{"formula": "BF* → B* + F* on B-precovered Mo(321) (23.4 B atoms/nm²)", "case": "lateral cell area: 1.11 nm²", "xc": "RPBE//rev-vdW-DF2", "remark": "the surface itself rearranges; the layer rearranges into a lower form than its reference; the layer has a lower arrangement that the search missed", "reverse reaction barrier with respect to separately adsorbed products [eV]": 0.58}